First-principles data

monoclinic PtRh2Y [C2/m] / r²SCAN / unit-cell parameter a: 9.100 angstrom / lattice parameter b: 5.254 angstrom / length of lattice vector c: 9.269 angstrom